{"formula": "monoclinic ZrO2", "sg": "P21/c", "case": "Cd on Zr's site, charge -1, spin 1/2, about C1 symmetry, nucleus: Zr with 7 O at 2.10 to 2.17 Å, 2.1 Å from the atom with the most spin", "xc": "r2SCAN on HSE06 geometries", "remark": "this charge is never the stable one; the isotropic part lacks core polarization; in a test radical the isotropic part was over 25% off the all-electron value", "axial ⁹¹Zr hyperfine coupling b (A∥ = a + 2b) [MHz]": -0.40}
{"formula": "ZrHfO4", "sg": "#7", "case": "H(i)-Ti(Hf) complex, polar orthorhombic phase, Hf and Zr in alternate (001) planes, charge -3, spin 1, about C1 symmetry, nucleus: Zr with 7 O at 2.07 to 2.34 Å, 3.4 Å from the atom with the most spin", "xc": "hybrid DFT (HSE06)", "remark": "hardly checked against measurements for such a metal; the isotropic part lacks core polarization", "axial ⁹¹Zr hyperfine coupling b (A∥ = a + 2b) [MHz]": -0.24}